[r2SCAN+rVV10] FrGdSe2 (#166): nearest-neighbour Gd–Se distance = 2.92 Å, nearest-neighbour Fr–Se distance = 3.64 Å
[r²SCAN] Ag14AlSi (#38): nearest-neighbour Ag–Al distance = 2.81 Å, nearest-neighbour Ag–Si distance = 2.81 Å, NN Ag–Ag separation = 2.85 Å
[r²SCAN] Nb6IrSb (#200): NN Nb–Nb separation = 2.55 Å, nearest-neighbour Nb–Ir distance = 2.90 Å, nearest-neighbour Nb–Sb distance = 2.93 Å
[r²SCAN] V2Pd5Au (#55): nearest-neighbour V–Pd distance = 2.70 Å, nearest-neighbour Pd–Au distance = 2.76 Å
[r²SCAN] SrY3Ru (Pmma): nearest-neighbour Y–Ru distance = 2.72 Å, nearest-neighbour Sr–Y distance = 3.83 Å
[r2SCAN+rVV10] C18H16BrNO2 (P-1): nearest-neighbour H–N distance = 1.05 Å, nearest-neighbour C–H distance = 1.08 Å, nearest-neighbour C–O distance = 1.25 Å, NN C–C separation = 1.37 Å, nearest-neighbour C–Br distance = 1.91 Å
[r2SCAN+rVV10] La4SnBiTe2 (P2/m): nearest-neighbour La–Sn distance = 3.21 Å, nearest-neighbour La–Bi distance = 3.26 Å, nearest-neighbour La–Te distance = 3.28 Å
[r²SCAN] Zr2V3Ni (R-3m): NN V–V separation = 2.53 Å, nearest-neighbour V–Ni distance = 2.60 Å, nearest-neighbour Zr–Ni distance = 2.97 Å
[r²SCAN] La2RhAl3 (#194): nearest-neighbour Rh–Al distance = 2.69 Å, nearest-neighbour La–Al distance = 3.23 Å
[r2SCAN+rVV10] Bi2Cu2InO4S2 (#139): nearest-neighbour Bi–O distance = 2.21 Å, nearest-neighbour In–O distance = 2.30 Å, nearest-neighbour Cu–S distance = 2.33 Å
[r2SCAN+rVV10] CsBaMnS4 (#11): nearest-neighbour Mn–S distance = 2.08 Å, nearest-neighbour Ba–S distance = 3.14 Å, nearest-neighbour Cs–S distance = 3.47 Å
[r²SCAN] WIrP (#62): nearest-neighbour Ir–P distance = 2.25 Å, nearest-neighbour W–P distance = 2.29 Å
[r²SCAN] Cs3Ca2PuO6 (#12): nearest-neighbour Pu–O distance = 2.17 Å, nearest-neighbour Ca–O distance = 2.43 Å, nearest-neighbour Cs–O distance = 3.00 Å
[r2SCAN+rVV10] IrHCl6 (#12): nearest-neighbour H–Cl distance = 1.56 Å, nearest-neighbour Ir–Cl distance = 2.28 Å
[r²SCAN] Ag3Au3Sn2 (#12): NN Ag–Ag separation = 2.75 Å, nearest-neighbour Au–Sn distance = 2.86 Å, NN Au–Au separation = 2.89 Å
[r²SCAN] ordered CaIn0.75Al0.25 (#123): nearest-neighbour Ca–Al distance = 3.25 Å, nearest-neighbour Ca–In distance = 3.31 Å